Simulation summary

When a Sn antisite on the N site (Sn_N) in gamma-Sn3N4 is calculated with hybrid DFT (HSE06), the E(+3/+2) - E_VBM is 1.57 eV, the E_CBM - E(+3/+2) is 0.07 eV, the E(+2/+1) - E_VBM is 1.60 eV, the E_CBM - E(+2/+1) is 0.03 eV, the E(+1/0) - E_VBM is 1.64 eV and the E_CBM - E(+1/0) is 0.00 eV.

When a Mg atom occupying a Cu lattice site (Mg_Cu) in KCuS [Pnma, no. 62] is calculated with r2SCAN+rVV10 with HSE06 band edges, the E(+1/0) - E_VBM is 1.89 eV and the E_CBM - E(+1/0) is 1.05 eV.